Computed values

Crystal, Space group, System, Method, Remark, Result
LaN4NiZr2, Cmcm, -, DFT (r2SCAN), -, DOS within ~0.4 eV of EF 0.359 states/eV per atom
Al6NiZn2, P31m, "neutral vacant Zn site, 27-atom supercell, referenced to the pure elements", DFT (r2SCAN), -, formation enthalpy 1.10 eV
CsSSe2V, P-1, -, DFT (PBEsol), -, E_f -0.95 eV/atom
Mg3MnN3, Cmcm, "C substituting for N (6-fold site), 1 in 12", DD-PBE0, -, calculated widest band gap in the vicinity of the Fermi level 1.126 eV; calculated ε(lowest unoccupied) − ε(highest occupied) 1.126 eV; net spin magnetic moment per cell 1 Bohr magnetons; largest single-site spin moment (m_max) 1.682 Bohr magnetons
Fe2PdTi3, P4/mmm, -, EAM (force field), -, VRH shear modulus G 38.73 GPa; modulus of elasticity (Hill average) 106.1 GPa; elastic constant C11 165.4 GPa; elastic constant C12 116.7 GPa; elastic constant C13 131.8 GPa; elastic constant C33 140.3 GPa
Ti2Pt3, Cmcm, "(010) surface, 7.1 Å film", hybrid DFT (HSE06), -, E_vac − EF 4.52 eV
Rb2Se2O7, C2/c, -, DFT (r2SCAN), -, calculated widest band gap in the vicinity of the Fermi level 4.067 eV; calculated ε(lowest unoccupied) − ε(highest occupied) 4.067 eV
Ag2F6GaPd(110) surface, P-1, 12.9 Å thin film, r2SCAN+SOC, "doubtful: the cells may differ in a second way, such as a distortion that only some of them made, so their differences needn't come from the stated change", E_vac − EF 6.24 eV
Hf2S7Se3Zr3, -, "Ti at the Hf position (next to 2 S and 4 Se) in a sheet, sublattice concentration 1/4", hybrid DFT (HSE06), -, substitutional energy 0.90 eV
Al3Cu2, P-3m1, "Rh at the Cu position, sublattice concentration 1/18", M06-SX, -, DOS within ~0.4 eV of EF 0.173 states/eV per atom
Al2As4BIn2P, Cm, -, DFT (r2SCAN), -, E_f -0.29 eV/atom
S2Se2TaW, Cm, "nanosheet, 2L", DFT-LDA, doubtful, E_vac − EF 6.00 eV
Ta3Mn, P4/mmm, "(110) surface, 8.8 Å film", DFT (PBEsol), -, DOS within ~0.2 eV of EF 0.989 states/eV per atom
AlB2-type B2Hf, -, -, DFT (r2SCAN), -, DOS within ~0.4 eV of EF 0.085 states/eV per atom
CCoFeGe2La2(010) surface, Cm, 10.1 Å thin film, DFT (r2SCAN), -, E_vac − EF 3.73 eV
Co5CuGa4(101) surface, P4/mmm, 11.1 Å thin film, DFT (r2SCAN), doubtful, E_vac − EF 4.15 eV